Hole carriers in monoclinic C5H6BiCl4N (space group Cc) was studied in r2SCAN+SOC, where its highest power factor over relaxation time (300 K) equals 9.1 ×10¹⁰ W/(m K² s), its highest power factor over relaxation time (600 K) equals 18 ×10¹⁰ W/(m K² s) and its highest power factor over relaxation time (900 K) equals 19 ×10¹⁰ W/(m K² s). Experimentally, CaB2O2(OH)4 (C2/c) has a refractive index of 1.614 (vimsite, at 589 nm, greatest principal value). vimsite (calcium metaborate dihydrate) was studied in r2SCAN, where its electronic permittivity equals 2.62, its ionic permittivity equals 5.66, its refractive index equals 1.62, its birefringence equals 0.024, its reflectance below the gap equals 0.056 and its electronic polarisability equals 8.84 Å³ per formula unit. monoclinic BiCuS3Sr (space group P2_1/m) was studied in r2SCAN, where its isochoric specific heat at 298 K equals 0.311 J/(g K). Within PBEsol+SOC, orthorhombic Ag3Sn is found to have a plasma energy (a) of 7.1 eV, a plasma energy (b) of 6.4 eV and a plasma energy (c) of 6.0 eV. The 4f core orbital of tungsten in hexagonal MoS8W3 (space group P-6m2) (reference: tungsten, in space group 229) was studied in r2SCAN, where its binding energy from the valence band top equals 32.24 eV, its binding energy shift equals 0.84 eV, its initial state part of the shift equals 0.58 eV and its screening part of the shift equals 0.26 eV. CB electrons in rhombohedral CuIn4S8Sb (space group R3m) was studied in HSE06+SOC, where its Seebeck coefficient at 900 K (doping 1e+18 per cm³) equals -133 μV/K, its Seebeck coefficient at 900 K (doping 1e+19 per cm³) equals -162 μV/K and its Seebeck coefficient at 900 K (doping 1e+20 per cm³) equals -84 μV/K. orthorhombic Al4CO4 (aluminium tetraoxycarbide) (space group Cmc2_1) was studied in r2SCAN, where its highest mode slope equals 6.8 cm-1/GPa, its highest mode Gruneisen parameter equals 0.99, its least Gruneisen parameter of modes from 50 cm-1 equals -1.4 and its bulk modulus equals 134 GPa. monoclinic Cl2O7Pr2Ta2 (space group C2/m) was studied in HSE06, where its electronic permittivity equals 4.27, its refractive index equals 2.07, its birefringence equals 0.061, its reflectance below the gap equals 0.121 and its electronic polarisability equals 24.1 Å³ per formula unit. Within r2SCAN, trigonal In4O9Sc2 (space group P-3c1) is found to have a highest phonon frequency of 650 cm-1, a highest longitudinal phonon frequency at gamma of 650 cm-1, a mean phonon frequency of 337 cm-1, a Debye temperature of the mean phonon frequency of 646 K, a widest phonon gap of 23 cm-1 and a zero point energy of 62.6 meV/atom. Within r2SCAN+rVV10, cubic Cd3MgS4 (space group P-43m) (at 300 kelvin) is found to have a cubic forces at classical thermal displacements percent of harmonic of 22, a four phonon percent of heat carrying phonons scattering of 27 and a tunnelling percent of conductivity of 2. LaGaOSe2 (space group Pca21) was studied in r2SCAN, where its static dielectric constant equals 16. Within r2SCAN, cubic AlFeRuTa (space group F-43m) is found to have an electron Frohlich coupling of 0.160, an electron polaron binding of 5.9 meV, an electron polaron mass of 0.26 m_e, a hole Frohlich coupling of 0.209, a hole polaron binding of 7.7 meV and a hole polaron mass of 0.49 m_e. triclinic BaSiTe3 (space group P-1) was studied in r2SCAN+rVV10 and r2SCAN, where its strongest infrared line equals 336 cm-1, its strongest infrared line's intensity equals 435 km/mol, its total infrared intensity equals 1110 km/mol and its highest polar longitudinal frequency equals 400 cm-1. Within r2SCAN+rVV10, beta-beryllium diiodide (at 600 kelvin) is found to have a frequency below which heat is carried in 100 nm grains (50%) of 22 cm-1 and a frequency below which heat is carried in 100 nm grains (90%) of 86 cm-1. monoclinic KFe(SO4)2·H2O (space group P2_1/m) was studied in r2SCAN+U, where its rms displacement at 298 K (O, a) equals 0.132 Å, its rms displacement at 298 K (O, b) equals 0.131 Å and its rms displacement at 298 K (O, c) equals 0.136 Å. Within r2SCAN, monoclinic Ag2S3Te (space group Cc) (remark: signs depend on the cell's orientation) is found to have an ions' part of the Pockels coefficient (r33) of 6.07 pm/V, an ions' part of the Pockels coefficient (r21) of -1.24 pm/V, an ions' part of the Pockels coefficient (r62) of -0.71 pm/V, an ions' part of the Pockels coefficient (r53) of -0.35 pm/V, an ions' part of the Pockels coefficient (r31) of 0.03 pm/V and an ions' part of the Pockels coefficient (r11) of 0.15 pm/V. rhombohedral AsCdGaS (space group R3m) was studied in r2SCAN, where its highest polar longitudinal frequency equals 355 cm-1. rhombohedral PbSb2Te4 (space group R-3m) was studied in HSE06+SOC, where its undoped Seebeck coefficient (300 K) equals -41 μV/K, its undoped Seebeck coefficient (600 K) equals -13 μV/K and its undoped Seebeck coefficient (900 K) equals 0 μV/K. cubic AlIrMgTi (space group F-43m) was studied in r2SCAN, where its electron Frohlich coupling equals 0.502, its electron polaron binding equals 15 meV, its electron polaron mass equals 0.94 m_e, its hole Frohlich coupling equals 0.527, its hole polaron binding equals 16 meV and its hole polaron mass equals 1.1 m_e. Holes in BaGeTeO6 (space group P-6c2) was studied in HSE06+SOC, where its highest power factor over relaxation time (300 K) equals 14 ×10¹⁰ W/(m K² s), its highest power factor over relaxation time (600 K) equals 22 ×10¹⁰ W/(m K² s) and its highest power factor over relaxation time (900 K) equals 23 ×10¹⁰ W/(m K² s). Within r2SCAN+U, CuNiInF6 (space group P-31c) is found to have a mean on site force constant (Cu) of 47 N/m, a mean on site force constant (Ni) of 228 N/m, a mean on site force constant (In) of 312 N/m and a mean on site force constant (F) of 103 N/m. Within r2SCAN+SOC, tetragonal Ag2CdSnTe4 (space group I-42m) (remark: The undoped crystal's own electrons and holes change the coefficient by 10 μV/K or more up to 10¹⁹ per cm³ at 300 K, up to 10¹⁹ at 600 K and up to 10²⁰ at 900 K, and the second set's often at heavier doping and lower temperature too. Those values, of which some even have their sign reversed, hang on the gap, and on giving electrons and holes the same relaxation time. r2SCAN usually makes a gap too narrow. HSE06 gives these bands a gap of 0.38 eV) is found to have a undoped conductivity over relaxation time (300 K) of 0.29 ×10¹⁸ per Ω m s, a undoped conductivity over relaxation time (600 K) of 1.0 ×10¹⁸ per Ω m s and a undoped conductivity over relaxation time (900 K) of 2.5 ×10¹⁸ per Ω m s. Within r2SCAN+SOC, CB electrons in orthorhombic Cs2Se3 (space group Cmc2_1) (remark: The undoped crystal's own electrons and holes change the coefficient by 10 μV/K or more up to 10¹⁸ per cm³ at 900 K, and the second set's often at heavier doping and lower temperature too. Those values hang on the gap, and on giving electrons and holes the same relaxation time. r2SCAN usually makes a gap too narrow. HSE06 gives these bands a gap of 1.63 eV) is found to have a Seebeck coefficient at 300 K (doping 1e+18 per cm³) of -460 μV/K, a Seebeck coefficient at 300 K (doping 1e+19 per cm³) of -266 μV/K, a Seebeck coefficient at 300 K (doping 1e+20 per cm³) of -101 μV/K and a Seebeck coefficient at 300 K (doping 1e+21 per cm³) of -21 μV/K. Within HSE06+SOC, monoclinic Ag2HgSe2SnTe2 (space group C2) is found to have a undoped carriers of each sign (300 K) of 4.8e+15 per cm³, a undoped carriers of each sign (600 K) of 3.5e+17 per cm³ and a undoped carriers of each sign (900 K) of 2.1e+18 per cm³. cubic TaW7 (space group Im-3m) (at 600 kelvin) was studied in r2SCAN (remark: metallic, and in good metals electrons carry most of the heat; by r2SCAN, their part is 170 W/(m K) at 300 K; the lattice part leaves out scattering by electrons, so may be too high), where its lattice thermal conductivity equals 55 W/(m K), its isotopically pure lattice thermal conductivity equals 60 W/(m K), its lattice thermal conductivity in 100 nm grains equals 31 W/(m K), its lattice thermal diffusivity equals 21 mm²/s, its isochoric heat capacity equals 2.54 MJ/(m³ K) and its heat capacity weighted anharmonic linewidth percent of frequency equals 0.15. Ba3SrS4 (space group Cmmm) (at 600 K) was studied in r2SCAN+rVV10, where its median free path (heat carriers) equals 46 nm, its median speed (heat carriers) equals 2.1 km/s and its median lifetime (heat carriers) equals 16 ps. Within r2SCAN, orthorhombic Al2As4Ca3 (space group Pnnm) is found to have a vibrational free energy (50 K) of 34 meV/atom, a vibrational free energy (100 K) of 31 meV/atom, a vibrational free energy (200 K) of 14 meV/atom, a vibrational free energy (298 K) of -14 meV/atom, a vibrational free energy (600 K) of -140 meV/atom and a vibrational free energy (1000 K) of -368 meV/atom. Within r2SCAN, ZrSi2O6 (space group C2/c) (at 300 K) is found to have a median free path (heat carriers) of 41 nm, a median speed (heat carriers) of 3.4 km/s and a median lifetime (heat carriers) of 11 ps. Within r2SCAN, CaAl2As2O7 (space group R32) (remark: signs depend on the cell's orientation) is found to have a piezoelectric stress coefficient (e11) of 0.23 C/m² and a piezoelectric stress coefficient (e14) of 0.03 C/m². cubic strontium difluoride (space group Fm-3m) was studied in r2SCAN, where its band gap's slope at 300 K (by vibrations at a fixed lattice) equals -1.73 meV/K, its band gap's zero point shift (by vibrations at a fixed lattice) equals -683 meV and its band gap's shift at 300 K (by vibrations at a fixed lattice) equals -981 meV. monoclinic Au3FeO6 (space group C2/m) was studied in r2SCAN+U, where its vibrational free energy (50 K) equals 66 meV/atom, its vibrational free energy (100 K) equals 64 meV/atom, its vibrational free energy (200 K) equals 53 meV/atom, its vibrational free energy (298 K) equals 35 meV/atom, its vibrational free energy (600 K) equals -58 meV/atom and its vibrational free energy (1000 K) equals -235 meV/atom. Within r2SCAN, orthorhombic BaGa3LaO7 (space group Cmm2) (at 300 kelvin) is found to have a lattice thermal conductivity within one 100 nm grain (a) of 1.6 W/(m K), a lattice thermal conductivity within one 100 nm grain (b) of 1.5 W/(m K) and a lattice thermal conductivity within one 100 nm grain (c) of 1.3 W/(m K).